Simulation summary

formula & symmetry & system & method & remark & result \\
\hline
clean anatase-TiO$_2$(001) slab & - & surface O atom (bonded to 3 Ti; 2.5 Å below the surface's top heavy atom; one of 9 alike) & r²SCAN ΔSCF on r²SCAN+rVV10 geometries & the real surface's full reconstruction is left out & core-level O 1s binding energy (from the vacuum level, calibrated to one measured line) 535.38 eV \\
polar orthorhombic (Pca21) Hf0.5Zr0.5O2 with La on 12.5% of the cation sites and Ta on 12.5% of the cation sites & - & stress-free, one quasi-random Hf12Zr12La4Ta4O64 cell & r²SCAN+rVV10 & not checked against measurements; the polar phase is strongly distorted & calculated band gap (counting any defect levels) 4.16 eV \\
Co(0001) (clean surface) & - & surface Co atom (bonded to H and 9 Co, and to Si of the adsorbate; 0.1 Å above the adsorbate-free surface's top heavy atom) beside reacted SiHMe3 (split into C3H9Si (on Co) and H (on Co)), coverage 1.19 per nm² & r²SCAN ΔSCF on r²SCAN+rVV10 geometries & its lab check passed, but had no case like this; its calibration, in a metal, may not carry over; other products may be lower; about the mean of a spin-split line & core-level Co 2p3/2 binding energy (from the Fermi level, calibrated to one measured line) 778.32 eV \\
alpha-quartz O$_2$Si & P3$_2$21 & N$_{O}$–B$_{Si}$ complex, charge 0, spin 1, about C1 symmetry, nucleus: Si with 3 O at 1.59 to 1.60 Å and 1 N at 1.78 Å, 1.78 Å from the atom with the most spin & PBEsol on HSE06 geometries & the ground state is unsure; HSE06, which gave the structure, may spread the hole too far & net spin on the atom (in its Voronoi cell) 0.016 electrons \\
initially bare CoSi2(111), ending in a Si-Co-Si trilayer, after adsorbing 0.9 H per nm² & - & removal of one surface atom as Co(g), 1.10 nm² cell & RPBE//r²SCAN+rVV10 & not checked against measurements; an upper bound & removal energy (at the easiest site found, with any ligands taken from the surface) 5.92 eV \\
adsorbed MoOCl$_4$ on bare Cu(111) & - & coverage 1.14 per nm², intact & r²SCAN+rVV10 & at best metastable, as a reacted form is lower in r2SCAN+rVV10 & net Bader charge on the adsorbate -1.03 e; work function change on adsorption 0.33 eV \\
Ru(0001)-(2×2) with 0.25 ML of O in hcp sites & - & O atom (bonded to C, and to Ru of the surface) of intact adsorbed acetic acid, coverage 0.99 per nm² & RPBE ΔSCF on r²SCAN+rVV10 geometries & - & core-level O 1s binding energy (from the Fermi level, calibrated to one measured line) 532.03 eV \\
tetragonal (P42/nmc) Hf$_{0.5}$Zr$_{0.5}$O$_2$:Ca with Ca at a cation-site fraction of 6.25% and compensating V_O at an O-site fraction of 3.12% & - & clamped to the polar phase's (001) plane at +2% biaxial strain, in its own lowest orientation, one quasi-random Hf15Zr15Ca2O62 cell & DFT-r2SCAN & not checked against measurements; the tetragonal cell is distorted, and is tetragonal only on average & mean optical permittivity 4.70 \\
amorphous In2O3 & - & In atom (bonded to 5 O; 2.86 Å from the defect) at an O vacancy (charge +2; the missing O was bonded to 4 In; nearest metals In at 2.1 Å, In at 2.2 Å, In at 2.9 Å, In at 3.0 Å and In at 3.9 Å) & HSE06 on r²SCAN geometries & such values missed their lab check, which had only other elements; a learned potential made the glass & quadrupole coupling C_Q of ¹¹⁵In 314 MHz \\
La-doped polar orthorhombic ZrO$_2$ (Pca2₁) with La on 12.5% of cation sites, compensating vacancies on 3.12% of O sites, and the dopants filling adjacent cation planes normal to b in turn & - & stress-free, Zr28La4O62 cell & r²SCAN+rVV10 & - & effective coordination number of La 6.9; mean bond length of La 2.401 Å; effective coordination number of Zr 6.5; mean bond length of Zr 2.144 Å; effective coordination number of O 3.3; mean bond length of O 2.159 Å \\
aqueous conversion of [Si(C2O4)(OH)4]²⁻ (octahedral, singlet, ligand bound by 2 carboxyl O) to [SiO(C2O4)(OH)2]²⁻ (tetrahedral, singlet, ligand bound by 1 carboxyl O) & - & balanced by liquid water; ligand, in any protonation state: oxalate & r²SCAN-D4/SMD//B3LYP-D4 with no outer waters & not checked against measurements & standard Gibbs energy change at 25 °C 8.9 kJ/mol \\
pristine monoclinic ZrO$_2$($\bar{1}$11) & - & surface Zr atom (bonded to 6 O, and to N of the adsorbate; 0.8 Å below the adsorbate-free surface's top heavy atom) beside the adsorbed product of the step SiMe3(NMe2) → SiMe3* + NMe2*, coverage 0.75 per nm² & r²SCAN+rVV10 & the product may have lower forms & shortest bond length Zr-O 2.10 Å; longest bond length Zr-O 2.23 Å; bond length Zr-N (to the adsorbate) 2.57 Å \\
the reaction CH3CH2CH3* → CH3CH2CH2* + H* on Si-terminated IrSi(011) (axes b < a < c) & - & - & RPBE//rev-vdW-DF2 & the reactant is unbound in this method, so this means little & activation barrier from the adsorbed reactant 1.28 eV \\
3C-GaP & - & V$_{Ga}$–O$_{P}$ complex, in its lowest form at each charge & DD-r²SCAN & not checked against measurements & relaxation volume (charge -1, Fermi level at the valence band top) -22.3 Å³; relaxation volume (charge -1, Fermi level at the conduction band bottom) -19.4 Å³; slope of the formation energy with tensile biaxial strain in the (001) plane (charge -1, Fermi level at the valence band top, minimum over orientations) 113 meV/%; slope of the formation energy with tensile biaxial strain in the (001) plane (charge -1, Fermi level at the valence band top, maximum over orientations) 160 meV/%; slope of the formation energy with tensile strain under uniaxial stress along [110] (charge -1, Fermi level at the valence band top, minimum over orientations) 29 meV/%; slope of the formation energy with tensile strain under uniaxial stress along [110] (charge -1, Fermi level at the valence band top, maximum over orientations) 128 meV/% \\
a-In-Ga-O (cation ratio In:Ga = 1:1) & - & Ga atom (bonded to 5 O at 1.86 to 2.22 Å), defect-free, quenched sample 4 & r²SCAN with semicore states & such values missed their lab check; a learned potential made the glass & quadrupole coupling C_Q of ⁷¹Ga -21.1 MHz \\
FE PbTiO$_3$ (tetragonal, P4mm, (001) orientation) between the Ni-terminated faces of two NiAl(001) electrodes shorted together & - & 17 cation planes thick, ending in TiO2, CsCl-type NiAl strained to fit the film, abrupt single-domain model & HSE06 band edges on the r²SCAN+rVV10 line-up & this method missed its lab check; carriers spilled into the film in r2SCAN+rVV10, so barriers and fields reflect a pinned band edge, not the interface & electron barrier (interface that the polarization points away from) 1.16 eV; electron barrier (interface that the polarization points toward) 0.03 eV; hole barrier (interface that the polarization points away from) 1.72 eV; hole barrier (interface that the polarization points toward) 2.85 eV \\
a-In-Ga-O (cation ratio In:Ga = 1:5) & - & O atom (bonded to 2 In and 2 Ga; 3.90 Å from the defect) at interstitial H (charge +1; as a hydroxyl; nearest metals In at 2.4 Å, Ga at 2.5 Å, In at 2.6 Å, Ga at 3.0 Å and Ga at 3.4 Å) & DFT-r2SCAN & not checked against measurements; a learned potential made the glass; without the cell's charged background, about 0.2 eV higher per unit of positive charge; with the core hole its sign may differ & initial-state O 1s binding-energy shift (relative to its element's mean in the defect-free film) 0.48 eV; initial-state O 1s binding-energy shift (relative to the same atom without the defect) 0.30 eV \\
m-HfO$_2$ & - & point defect Cu$_{i}$, net spin 0 μB at charge +3 and 1 μB at charge +2 & HISS & such values missed their lab check & relaxation energy (charge +3, from the geometry of charge +2) 1.12 eV; Huang Rhys factor (charge +3, from the geometry of charge +2) 22; effective phonon energy (charge +3, along the +3/+2 configuration coordinate) 45 meV; relaxation energy (charge +2, from the geometry of charge +3) 1.24 eV; Huang Rhys factor (charge +2, from the geometry of charge +3) 25; effective phonon energy (charge +2, along the +3/+2 configuration coordinate) 44 meV \\
non-crystalline In–Ga–Zn oxide with [In]:[Ga]:[Zn] = 1:1:4 & - & 12 Ga atoms, defect-free, quenched sample 2 & r²SCAN with semicore states & such values missed their lab check; a learned potential made the glass & mean size of the quadrupole coupling C_Q of ⁷¹Ga (over all) 16.7 MHz; mean size of the quadrupole coupling C_Q of ⁷¹Ga (over the 11 bonded to 4 O) 16.3 MHz \\
SiO$_2$/Si$_{0.75}$Ge$_{0.25}$(001) stack with the Si$_{0.75}$Ge$_{0.25}$ coherently strained to silicon & - & Si atom (bonded to 3 Si at 2.34 to 2.39 Å and 1 As at 2.42 Å; bonded to the added As; 2.0 Å into the Si0.75Ge0.25 from the interface) at a Si dangling bond (backed by three Si) with As in place of the Si (charge 0; 0.6 Å into the Si0.75Ge0.25 from the interface) in a stack & PBEsol ΔSCF on HSE06 geometries & atoms' shifts narrowly missed their lab check; one small model of the interface; the alloy is an ordered stand-in; the frozen core made Si's shifts 12% too large in test molecules & core-level Si 2p binding-energy shift (relative to the mean line inside the Si0.75Ge0.25 without the defect) 0.18 eV; initial-state part of the Si 2p shift (relative to the mean line inside the Si0.75Ge0.25 without the defect) 0.14 eV; final-state (screening) part of the Si 2p shift (relative to the mean line inside the Si0.75Ge0.25 without the defect) 0.04 eV \\
the reaction ring-C6* → chain-C6* on Rh(111) & - & chain-C6: a chain of bare carbon atoms, ring-C6: a ring of bare carbon atoms & non-spin-polarized r²SCAN+rVV10//rev-vdW-DF2 in VASP & the same calculation in rev-vdW-DF2 missed its lab check; these minima needn't be the lowest & forward barrier from the local minimum just before the transition state 1.177 eV; reverse barrier from the local minimum just after the transition state 0.804 eV \\
4H-CSi & - & point defect Sc$_{C}$, 4H polytype, hexagonal (h) C site, charge +1, Sc relaxed off the site, like an interstitial beside a vacancy, no free-carrier scattering, 1e20 defects/cm³, averaged over directions & r²SCAN + T-matrix and Boltzmann transport & this method missed its lab check on dopants that give free carriers; the defect's scattering is probably a little low & lattice thermal conductivity at 300 K (with only the defect's force-constant change) 196 W/(m K) \\
amorphous-phase InGaZnO$_4$ & - & In atom (bonded to 5 O at 2.08 to 2.29 Å), defect-free, quenched sample 1 & HSE06 on r²SCAN geometries & such values missed their lab check, which had only other elements; a learned potential made the glass & quadrupole coupling C_Q of ¹¹⁵In 279 MHz \\
gas-phase reaction MoH2Cp2 + SiH3OSiOSiH3 → MoH(SiH(OSiH3)2)Cp2 & - & second reactant: a molecular model of a twofold Si, which is a silylene; surface modeled: silica & ωB97X-D3(BJ) & - & Mo-H distance (reacting bond in the first reactant) 1.67 Å; Mo-H Mayer bond order (reacting bond in the first reactant) 0.84; Hirshfeld charge on the Mo in the first reactant 0.35 e \\